Computed values

D024 TiPd3 [P63/mmc], (10-10) surface
functional: r²SCAN
γ_surf: 1.93 J/m^2

AgCsSn3(1 0 3) slab [I4mm, no. 107]
functional: r2SCAN+rVV10
γ_surf: 0.52 J/m^2

thortveitite-type As2Ca2O7(1 1 0) slab
functional: r²SCAN
γ_surf: 0.66 J/m^2

ordered BeGeAs0.5P1.5(2 0 -1) slab [C2, no. 5]
functional: r2SCAN+rVV10
γ_surf: 1.28 J/m^2

Cu8HfS12Sn3(1 1 1) slab [P1, no. 1]
functional: r²SCAN
γ_surf: 0.40 J/m^2

AsErSeZn(1 1 1) slab [P4/nmm, no. 129]
functional: r²SCAN
γ_surf: 0.57 J/m^2

Au3N20O56Y(0 1 0) slab [P-1, no. 2]
functional: r2SCAN+rVV10
remark: may be polar
γ_surf: 0.30 J/m^2

Mg2Sc2Y(1 1 0) slab [I4/mmm, no. 139]
functional: r²SCAN
γ_surf: 1.07 J/m^2

AlAsCdSe(11-23) slab [R3m, no. 160]
functional: r2SCAN+rVV10
γ_surf: 0.29 J/m^2

O4SbV(3 3 2) slab [I41md, no. 109]
functional: r²SCAN
γ_surf: 0.73 J/m^2

Au2Sb3(10-17) slab [R-3m, no. 166]
functional: r2SCAN+D4
remark: perhaps lowered by a distortion
γ_surf: 0.64 J/m^2

AuLaP2Zn(10-11) slab [P3m1, no. 156]
functional: r²SCAN
γ_surf: 0.49 J/m^2

B2O6Pb3(0 0 1) slab [C2/m, no. 12]
functional: r2SCAN+rVV10
γ_surf: 0.24 J/m^2

CaTm2Te4 [P2/m], (001) surface
functional: r2SCAN+rVV10
γ_surf: 0.55 J/m^2

AuPd4(0 1 5) slab [Immm, no. 71]
functional: r²SCAN
γ_surf: 1.42 J/m^2

ε-Ag3Sn [Pmmn], (010) surface
functional: GGA-PBEsol
γ_surf: 0.91 J/m^2